DFT results

When SnGe4Pb (P3m1) is calculated with rSCAN (remark: doubtful: it includes the strain energy of another functional's geometry), the ΔE_f is 0.1 eV/atom. We ran GGA-PBE on a two-dimensional structure of MoReS4 (under an in-plane biaxial strain of +1.5%) and found that its mean distance to the closest neighbouring atom is 2.398 Å, its thickness d from the bottommost to the topmost atom is 3.186 Å, its shortest Re–neighbor distance in the first coordination shell is 2.383 Å and its distance from rhenium to the furthest atom in its first coordination sphere is 2.415 Å. We ran rSCAN on In4TeSe2S (P3m1) and found that its calculated E_g^dir is 0.527 eV. When epsilon-TaN (P-62m) ((0001) in-plane biaxial strain of +3%, no out-of-plane cell relaxation) is calculated with GGA-PBEsol, the ΔE vs. the undeformed cell is 45.30 meV per atom and the average in-plane stress (tensile positive) is 20.46 GPa. We ran PET-OMat-S (machine-learned potential) on Pb4HgSe5 (I4/mmm) and found that its ΔE_f is -0.4 eV/atom. When K2Li2Ta3NbO12 (R3) is calculated with GGA-PBE (remark: doubtful: it includes the strain energy of another functional's geometry), the ΔE_f is -2.7 eV/atom. We ran optB88-vdW on LaBiAl2O6 (R32) and found that its calculated bandgap energy is 2.8 eV. When TaNbN2 (Pmma) (+1% [010] uniaxial strain, lateral dimensions fixed) is calculated with LAK, the density of states within about 0.2 eV of the Fermi energy is 0.147 states/eV per atom. When InPS2Te2 (C2) ((001) in-plane biaxial strain of -3%, no out-of-plane cell relaxation) is calculated with r2SCAN+D3(BJ), the electron band mass is 0.36 mₑ. We ran GGA-PBEsol on Ni2Si (P-62m) and found that its density of states within about 0.2 eV of the Fermi energy is 0.397 states/eV per atom. We ran GGA-PBEsol on Li2GaInO4 (C2/m) and found that its average distance from the In site to its 6 nearest neighbors is 2.170 Å. When a two-dimensional structure of ZrBr2 is calculated with HSE06@PBE, the calculated bandgap energy is 1.1 eV. When SrHfMo2P6 (Pma2) is calculated with GGA-PBEsol, the distance from strontium to the furthest atom in its first coordination sphere is 3.290 Å. When SnPb3 (P-4m2) (in the GePb3 lattice) is calculated with SCAN, the density of states within about 0.2 eV of the Fermi energy is 0.194 states/eV per atom. We ran revPBE on LiZn2 (P6/mmm) and found that its lowest zone-center optical phonon frequency (negative if imaginary) is -81.13 cm⁻¹. We ran GGA-PBEsol on LiBiTiSnO6 (R3) ([11-20] axis strained uniaxially by +0.75%) (remark: doubtful) and found that its hole effective mass m_h* harmonically averaged over directions is 2.260 mₑ.